DFT results

When In3Ga5N8 (Pm) is calculated with LDA, the harmonic average of the effective mass of holes over crystal directions is 0.287 m₀.
When AlGaSb2 (P3m1) is calculated with r2SCAN+D3(BJ)-ATM, the harmonic average of the effective mass of holes over crystal directions is 0.143 m₀.
We ran GLLB-SC on Al4Te2SeS (P3m1) and found that its harmonic average of the effective mass of holes over crystal directions is 0.382 m₀.
When anatase-type tin dioxide is calculated with PBE, the harmonic average of the effective mass of holes over crystal directions is 4.375 m₀.
When SrMg2Bi2 (P-3m1) (on the lattice of CaMg2Bi2) is calculated with PBEsol, the harmonic average of the effective mass of holes over crystal directions is 0.105 m₀.
When rock-salt zinc oxide ((001)-plane biaxial strain: -1.6%) is calculated with PBEsol (remark: doubtful), the harmonic average of the effective mass of holes over crystal directions is 0.739 m₀. In experiments on unstrained ZnO (wurtzite, P63mc), the hole mass is 0.59 m_e.
When Ge3SiO8 (Cmmm) is calculated with LDA, the harmonic average of the effective mass of holes over crystal directions is 1.319 m₀.
We ran r2SCAN on defect chalcopyrite ZnGa2Se4 (I-4) and found that its harmonic average of the effective mass of holes over crystal directions is 0.347 m₀.
When Ga3AlO6 (R32) is calculated with PBEsol (remark: doubtful), the harmonic average of the effective mass of holes over crystal directions is 1.462 m₀.
We ran GLLB-SC on Sn2GeSeTe2 (P3m1) ((0001)-plane biaxial strain: +0.5%) and found that its harmonic average of the effective mass of holes over crystal directions is 0.086 m₀.
We ran PBE+D3(BJ) on Hf3TiS8 (P2/m) and found that its harmonic average of the effective mass of holes over crystal directions is 0.571 m₀.
When Al8AsPSb6 (Amm2) (+3.6% shear strain between [001] and [100]) is calculated with r2SCAN (remark: doubtful), the harmonic average of the effective mass of holes over crystal directions is 0.340 m₀.
When Li8GeO6 (R-3) is calculated with PBEsol (remark: doubtful), the harmonic average of the effective mass of holes over crystal directions is 1.380 m₀.
When BaBiS2F (P4/nmm) is calculated with PBE+D3(BJ), the harmonic average of the effective mass of holes over crystal directions is 0.818 m₀.
We ran LDA on LaTiNO2 (Pmma) (under 5 GPa) and found that its harmonic average of the effective mass of holes over crystal directions is 0.381 m₀.
When GaAlP2 (P3m1) (-0.75% uniaxial strain along [11-20]) is calculated with MS2, the harmonic average of the effective mass of holes over crystal directions is 0.343 m₀, the strain energy per atom is 0.526 meV/atom and the uniaxial stress (tension positive) is -1.072 GPa.